DD-PBE0 on r2SCAN geometries run on single interstitial W atom in a-Al3O3N, mean of per-cell minimum-energy sites (remark: not checked against measurements; a learned potential made the glass) finished: transition level above valence band (+4/+3) = 2.58 eV, transition level above valence band (+3/+1) = 3.72 eV, transition level above valence band (+1/0) = 4.20 eV
PBEsol (partly with r2SCAN force constants) + T-matrix and Boltzmann transport run on monoclinic HfO2, F_i, defects of charge -1 at 1×10²⁰ cm⁻³, 300 K, single-mode relaxation time approximation, no scattering by free electrons or holes (remark: the same calculation in r2SCAN missed its lab check on dopants that give free carriers; the defect's scattering is probably a little low; the host's anharmonic force constants fit less well than usual) finished: phonon frequency (below which 50% of the heat is carried) = 2.2 THz, phonon mean free path (below which 50% of the heat is carried) = 35 nm
r2SCAN+rVV10 run on otherwise H-passivated Ge(001)-2×1 surface, reaction Ge2H6(g) → Ge2H5* + H* (dissociative adsorption; Ge2H5 goes to the Ge atom and H to the Sn atom) at the two atoms of one dimer (bare Ge and bare Sn), surface cell area 2.56 nm² (remark: this method missed its lab check on barriers) finished: activation barrier (from the adsorbed state) = 0.84 eV, transition-state energy (relative to the separated reactants) = 0.28 eV, reverse barrier = 1.78 eV, overall barrier (largest rise from any state to a later one) = 0.84 eV
PBEsol ΔSCF on r2SCAN geometries run on MgO (space group Fm-3m), Li on Mg's site next to Ti on Mg's site, charge +1, atom: Li with 6 O at 2.06 to 2.25 Å, part of the defect (remark: such values missed their lab check, which had only other elements) finished: core-level Li 1s binding-energy shift (relative to Li on Mg's site at charge -1) = 0.83 eV
GGA-PBEsol run on amorphous SiO2 with 4.1 OH/nm², band of the O-H stretch of hydrogen-bonded OH bonded to Ru and Si (one mode per cell) at the reacting site before the step O-H* + O-Ru(C5H5)* → (O)2Ru* + CpH (earlier: RuCp2 binds at O-H and loses Cp as CpH), 1.5 nm² supercell (remark: such values missed their lab check in r2SCAN+rVV10; one small patch, and a learned potential made the glass) finished: harmonic wavenumber = 2921 cm-1
r²SCAN run on a-In-Ga-O (cation ratio In:Ga = 2:1), O atom (bonded to 3 In and 1 Ga; 2.83 Å from the defect) at an O vacancy holding one H (charge +1; as H on metal; the missing O was bonded to 2 In and 1 Ga; nearest metals Ga at 1.9 Å, In at 2.1 Å, In at 2.4 Å, Ga at 3.0 Å and In at 3.1 Å) (remark: such values missed their lab check; a learned potential made the glass) finished: quadrupole coupling C_Q of ¹⁷O = 3.72 MHz, field-gradient asymmetry η = 0.74
DD-RSH-CAM run on cubic BAs (space group F-43m), Rh_B finished: distance from the Rh atom to its nearest neighbour, As (charge +1) = 2.29 Å, displacement of the Rh atom from the lattice site (charge +1) = 0.06 Å, distance from the Rh atom to its nearest neighbour, As (charge 0) = 2.23 Å, displacement of the Rh atom from the lattice site (charge 0) = 0.33 Å, distance from the Rh atom to its nearest neighbour, As (charge -1) = 2.25 Å, displacement of the Rh atom from the lattice site (charge -1) = 0.29 Å
HSE06 ΔSCF on r2SCAN+rVV10 geometries run on GaAs(110) (clean surface), C atom (bonded to 3 H and C; one of 2 alike) of intact adsorbed AlMe2(OiPr), surface coverage 0.74 nm⁻² (remark: its lab check passed, but had no case like this) finished: core-level C 1s binding energy (from the vacuum level of the adsorbate-free surface, calibrated to one measured line) = 289.58 eV
r²SCAN run on Ru (space group P6_3/mmc), N-P pair (interstitial N and P on Ru's site), 96-site supercell, pair separation 3.50 Å, 1 common host neighbor, N coordinated by 6 Ru finished: displacement of P off the lattice site = 0.20 Å
DD-PBE0 on HSE06 geometries run on HfZrO4 (space group Pc), Sb_Hf, polar orthorhombic phase, Hf and Zr in alternate (001) planes, charge 0, spin 1/2, about C1 symmetry, nucleus: Zr with 7 O at 2.05 to 2.31 Å, 3.6 Å from the atom with the most spin (remark: this charge is never the stable one; the isotropic part lacks core polarization) finished: axial ⁹¹Zr hyperfine coupling b (A∥ = a + 2b) = -0.27 MHz
r²SCAN run on V_Si with 4 H atoms added, near the interface of Si4O5N2 on Si(001), z = 3.4 Å into Si, with z = 0 at interface 1 (remark: one site in one model; a nearby site is lower; a lower state of another sort isn't counted; not checked against measurements) finished: binding energy (positive if bound) relative to 4 separate atoms of interstitial H 5.5 Å into the Si (Fermi level at the CBM of Si) = 8.59 eV
harmonic transition-state theory on r2SCAN+rVV10//rev-vdW-DF2 run on decomposition of surface-bound SiIN(CH3)2 to surface-bound N(CH3)2 and SiI on silicon-terminated Mo5Si3(110) (remark: the same calculation in rev-vdW-DF2 missed its lab check on barriers) finished: log10 of the forward rate constant in s⁻¹ (200 °C) = 1.4, log10 of the forward rate constant in s⁻¹ (300 °C) = 3.3, log10 of the forward rate constant in s⁻¹ (400 °C) = 4.5, log10 of the backward rate constant in s⁻¹ (300 °C, per site at unit coverages) = 0.7
transition-state theory on r2SCAN+rVV10 run on unpassivated Pt(111) surface, reaction AlCl3 → AlCl2* + Cl* (dissociative adsorption), surface cell area 1.07 nm² (remark: this method missed its lab check on barriers; its electronic state is in doubt) finished: log10 of the rate constant of crossing the barrier in s⁻¹ (from the adsorbed state, 100 °C) = 8.1, log10 of the rate constant of crossing the barrier in s⁻¹ (from the adsorbed state, 200 °C) = 9.1, log10 of the rate constant of crossing the barrier in s⁻¹ (from the adsorbed state, 300 °C) = 9.8, log10 of the rate constant of crossing the barrier in s⁻¹ (from the adsorbed state, 400 °C) = 10.3
r2SCAN with HSE06 band edges run on orthorhombic Ta3N5, Bi_Ta, 4c Wyckoff site, 6 N neighbors at an average of 2.08 Å, chemical potentials referenced to the elemental phases (Δμi = 0) (remark: not checked against measurements) finished: formation energy with Fermi level in mid gap = 7.55 eV, most stable charge with Fermi level in mid gap = 0.00 e
ωB97M-V/SMD//B3LYP-D4 run on aqueous-phase reaction of HF and H3O⁺ with the Si cluster model SiH(SiH3)(OH)-SiH3 that breaks the Si–Si bond, 3 additional explicit water molecules, 1 M preassociated etchant, alternative associative pathway, not the lowest path found (remark: this method missed its lab check) finished: Gibbs energy barrier at 25 °C (largest rise from the reactants or any minimum reached first) = 111.7 kJ/mol
HSE06 run on 4H-SiC (space group P63mc), Cl on C's site next to interstitial H, on the quasi-cubic site of C, net spin 1 μB at charge +1 and 0 μB at charge 0, in a metastable form at charge 0 (remark: depends on the cell's size; such energies were too low in their lab check) finished: vertical emission energy if radiative (electron capture at charge +1) = 0.13 eV, vertical photoionization energy (electron release from charge 0) = 0.93 eV, vertical emission energy if radiative (hole capture at charge 0) = 2.21 eV, vertical photoionization energy (hole release from charge +1) = 3.01 eV
harmonic transition-state theory on r2SCAN+rVV10//rev-vdW-DF2 run on reaction cyclo[C(CH3)N(CH3)SiH2N(CH3)]* → SiH2N(C(CH3)(NCH3))(CH3)* on Ni/Si-terminated NiSi(010) (axes b < a < c) (remark: the same calculation in rev-vdW-DF2 missed its lab check on barriers) finished: log10 of the forward rate constant in s⁻¹ (200 °C) = 8.2, log10 of the forward rate constant in s⁻¹ (300 °C) = 9.1, log10 of the forward rate constant in s⁻¹ (400 °C) = 9.7, log10 of the backward rate constant in s⁻¹ (300 °C) = 7.5
ωB97M-V/C-PCM//B3LYP-D4 run on H3PO4-induced splitting of SiF3-NHCH3 (SiCN model cluster) at its Si–N bond under aqueous conditions, extra explicit waters: 3, etchant: 1 M, mechanism: associative (remark: this method missed its lab check; the change with temperature is unreliable; ωB97M-V's Si-N barriers are far below those from measured etch rates) finished: log10 of the Eyring rate per bond in s⁻¹ (80 °C, 1 mol/L of etchant) = 3.3, log10 of the Eyring rate per bond in s⁻¹ (160 °C, 1 mol/L of etchant) = 5.4
optB86b-vdW run on bilayer of GaSe-type In2SSe (S-In-In-Se from the bottom) on GaSe-type In2SSe (Se-In-In-S from the bottom) sliding from AbbA BaaB to AbbA CbbC stacking, site order: bottom to top, uppercase = anion (remark: not checked against measurements) finished: lattice constant (fixed at the lone layer's) = 3.945 Å
r²SCAN run on InGaZnO4 in a low-density amorphous state at 4.75 g/cm³, O atom (neighbours Zn at 1.85 Å (which has 3 O), In at 2.06 Å (5 O), In at 2.15 Å (5 O); 3.59 Å from the defect) at an O vacancy holding one H (charge 0; as H on metal; the missing O was bonded to 2 In and 1 Zn; nearest metals In at 1.6 Å, Zn at 2.4 Å, In at 2.4 Å, Ga at 3.0 Å and In at 3.7 Å) (remark: not checked against measurements; a learned potential made the glass; it may ionize in a larger cell; this form is never the stable one in HSE06) finished: isotropic ¹⁷O hyperfine coupling = -60.3 MHz, principal ¹⁷O hyperfine value (smallest in size) = -48.2 MHz, principal ¹⁷O hyperfine value (middle in size) = -48.6 MHz, principal ¹⁷O hyperfine value (largest in size) = -84.2 MHz
binary-encounter-Bethe (BEB) theory on G0W0 levels//ωB97X-D3(BJ) run on gaseous GeMe2F, name: fluorodimethylgermanium (remark: not checked against measurements) finished: electron energy at the peak of the ionization cross section = 76 eV
RPBE run on diffusion of the pair of substitutional Ti and a vacancy on Si sites in bulk fluorite NiSi2 (remark: not checked against measurements) finished: migration barrier = 1.21 eV
r²SCAN run on O interstitial near the amorphous Al2O3/amorphous SiO2 interface, layer: amorphous Al2O3, distance from interface 1: 2.0 Å, bonded atoms: 1 Al + 1 O (charge +1), 3 Al (charge -2) (remark: one site in one model; one charge is only metastable; the glass itself may hold the carrier; includes a wider rearrangement of the stack; not converged with the cell's size; the same calculation in HSE06 missed its lab check) finished: transition level above valence band of amorphous Al2O3 (+1/0) = -0.23 eV
LC-ωPBE-D3(BJ)/SMD//B3LYP-D4 run on hydrolytic cleavage of the silicon–nitrogen bond of the SiCN model compound Si(OH)3-N(CH3)2 facilitated by aqueous H3PO4, extra explicit waters: 3, etchant: 1 M, mechanism: associative (remark: this method missed its lab check; ωB97M-V's Si-N barriers are far below those from measured etch rates) finished: Gibbs energy barrier at 25 °C (largest rise from the reactants or any minimum reached first) = 23.4 kJ/mol, log10 of the Eyring rate per bond in s⁻¹ (25 °C, 1 mol/L of etchant) = 8.7
TASK on r2SCAN geometries run on hexagonal InN (P63mc) with O substituting for 6.25% of the N atoms (2.0×10²¹ cm⁻³), periodic dopants in charge state q = 0, undoped lattice parameters from r2SCAN, w/o SOC (remark: the same calculation in HSE06 missed its lab check) finished: rise of the absorption edge (undoped host with as many electrons in rigid bands) = 2.334 eV, optical effective mass (undoped host with as many electrons in rigid bands) = 0.525 m_e, unscreened plasma energy (undoped host with as many electrons in rigid bands) = 2.30 eV
r²SCAN run on an O vacancy with added 2 H near the interface of amorphous HfO2 on amorphous InGaZn4O7, 2.7 Å into the amorphous InGaZn4O7 from interface 1 (remark: one site in one model; the passivant doesn't stay bonded at the defect; this method missed its lab check) finished: anharmonic O-H stretch wavenumber (charge state +4) = 2937 cm-1
rev-vdW-DF2 run on reaction CpH* → (Cp)* + H* on Mo/Si-terminated tetragonal MoSi2(110) (remark: not checked against measurements) finished: reaction energy (each species adsorbed separately) = 0.39 eV
rev-vdW-DF2//r2SCAN+rVV10 run on CoCp2 adsorbed on Si0.5Ge0.5(100), with OH on each dimer's Si and H on its Ge, on alternate sides of the row, molecularly adsorbed at 0.82 per nm² (remark: not checked against measurements; one random arrangement of the alloy) finished: adsorption energy (negative if bound) = -0.69 eV
RPBE run on Ta (space group Im-3m), Pd on Ta's site next to a vacancy of Ta, in the lowest form on its migration path (remark: the same calculation in PBEsol missed its lab check) finished: lowest principal value of the elastic dipole (positive if it expands the crystal) = -14.0 eV, middle principal value of the elastic dipole (positive if it expands the crystal) = -14.0 eV, highest principal value of the elastic dipole (positive if it expands the crystal) = -13.3 eV
RPBE on r2SCAN geometries run on Ni3Si (space group Pm-3m), Rh on Si's site, rich limits set by the pure elements or spontaneous vacancies, ignoring other compounds (remark: not checked against measurements) finished: solution energy (Ni-rich, Rh from bulk Rh) = 1.10 eV, solution energy (Si-rich, Rh from bulk Rh) = 2.80 eV
r²SCAN run on β-Si3N4, (P_Si–Mg_Si) defect complex, energetically preferred configuration in each charge state (remark: the supercell may bias an open shell's anisotropy; not checked against measurements) finished: slope of the formation energy with tensile biaxial strain in the (001) plane (charge +1, Fermi level at the valence band top) = -166 meV/%, slope of the formation energy with tensile strain under uniaxial stress along [100] (charge +1, Fermi level at the valence band top, minimum over orientations) = -81 meV/%, slope of the formation energy with tensile strain under uniaxial stress along [100] (charge +1, Fermi level at the valence band top, maximum over orientations) = -22 meV/%
CCSD(T)//ωB97X-D3(BJ) run on electron-induced cleavage of a free CoF(CO)3 molecule into neutral CoF(CO)2, the CO⁺ fragment ion and 2 outgoing electrons (remark: not checked against measurements; some of this molecule's thresholds have a large triples correction; a ground state's spin is unsure) finished: thermochemical threshold energy at 0 K = 15.01 eV